Simulation summary

LAK predicts that a neutral missing Hg atom in KHgSb (potassium mercury antimonide) (P6_3/mmc) (simulation box of 24 atoms) has a computed energy gap between occupied and unoccupied states of 0.000 eV.
PBEsol gives ScGaO3 (scandium gallium oxide) (R3c) a volume of 10.6 Å³/atom.
PBEsol predicts that neutral interstitial Co in β-cobalt (supercell size: 27 atoms, reference: pure elements) has an E_form of 5.17 eV.
PBEsol predicts that the (100) surface plane of TiMoGe2Si2 (C2) (t_film = 6.3 Å) has a γ_surf of 1.84 J m-2.
MS2 gives a nanosheet of ScNbSe6 (scandium niobium selenide) (remark: doubtful) a WF of 5.57 eV.
PBE gives the (110) surface of GaNbO4 (C2/m) (10.8 Å film) an E_vac − E_VBM of 7.25 eV.
PBEsol gives Si incorporated on the P sublattice (site 2 of 5) in Ga4Al4P5As3 (Cm) (1/10 substitution) a substitution energy E_sub of 2.01 eV.
MACE-MPA-0 (machine-learned potential) predicts that a nanosheet of manganese phosphorus trisulfide (C2/m) (1-layer slab) (remark: not the ground state; doubtful: it includes the strain energy of another functional's geometry) has an E_f of -0.42 eV atom⁻¹.
PET-OMat-S (machine-learned potential) predicts that neutral antisite In on the As sublattice in InGaPAs (R3m) (biaxially strained by -0.75% in the (0001) plane (ordered-cell indices), supercell of 28 atoms, chemical potentials of the pure elements) has an E_form of 2.19 eV.
PBE+D3(BJ) predicts that a nanosheet of LuLaTe6 (lutetium lanthanum telluride) (Amm2) (1-layer slab) has a cleaving energy of 0.45 J m-2.
r2SCAN predicts that the (110) surface plane of diamond (carbon) (6.3 Å slab, dangling bonds saturated with H) has a γ (relative to bulk and molecular H2) of -0.797 J m-2.
MACE-MPA-0 (machine-learned potential) gives TaWGe2Si2 (Cm) a speed of sound (shear waves, polycrystal) of 3.537 km/s and a Debye temperature (elastic) of 473.5 K.
PET-OMat-S+D3(BJ) (machine-learned potential) gives the (100) surface plane of KMgAs (potassium magnesium arsenide) (P4/nmm) (t_film = 11.4 Å) a γ_surf of 0.72 J m-2.
r2SCAN predicts that the (111) surface plane of L12 MnPt3 (t_film = 6.8 Å) has a net magnetic moment μ of 1.25 μB/atom.
PBE predicts that HfSnO4 (hafnium tin oxide) (P2/c) has a computed energy gap of 3.18 eV.
r2SCAN gives a nanosheet of Mo4TeS3Se4 a computed energy gap of 1.52 eV.